Computed values

CdZnSb₃I(010) surface (Cc), 10.0 Å thick
functional: DFT (LDA)
calculated band gap: 0.31 eV

TiNb₃C₂N₂(11-20) surface (P-6m2), 7.6 Å thick
functional: PET-OMat-S (machine-learned potential)
specific surface energy: 2.62 J/m^2

InAlP2 (R3m), (11-20) surface, 9.9 Å film
functional: revPBE+D3(BJ)
remark: doubtful: it includes the strain energy of another functional's geometry
specific surface energy: 1.00 J/m^2

GaAlAsSb(11-20) surface (R3m), 8.4 Å thick
functional: DFT (PBEsol)
mean NN distance: 2.503 Å
film thickness measured between the outermost atomic centers: 7.277 Å
minimum atomic pair distance r_min: 2.444 Å

Td-WTe₂, 2D slab, 1-layer slab
functional: PBE+D3(BJ)
ΔH_f: 0.05 eV/atom

LiNaAg₂O₂ (C2/c), Co substituting for Li (CoLi), substitution level 1/4
functional: RPBE
remark: doubtful: it includes the strain energy of another functional's geometry
energy of substitution: 2.85 eV

orthorhombic W₂C, B substituting for C (BC), substitution level 1/8
functional: DFT (LDA)
density of states within about 0.4 eV of the Fermi energy: 0.459 states/eV per atom

CdZnS₂(11-20) surface (R3m), 6.0 Å thick
functional: WC
specific surface energy: 0.54 J/m^2

TaNbCN (P3m1), neutral N self-interstitial (Nᵢ), 36-atom supercell, referenced to the pure elements
functional: DFT (PBEsol)
ΔE_f: 1.42 eV

BaNbS3 (P63/mmc), Bi substituting for Nb, 1 in 6
functional: DFT (r2SCAN)
unit cell dimension a: 6.915 Å
unit cell dimension c: 5.999 Å
mean dopant–neighbour distance over the 6 closest atoms: 2.753 Å
volumetric strain based on volume per atom: 4.696 %

Li₅In₄ (P-3m1), Al substituting for In (AlIn) (next to 3 In and 11 Li), substitution level 1/16
functional: DFT (PBEsol)
energy of substitution: 0.43 eV

K₅Cl₃Br₂(11-20) surface (R-3m), 4.5 Å thick
functional: PET-MAD-S 1.6+D3(BJ) (machine-learned potential)
specific surface energy: 0.33 J/m^2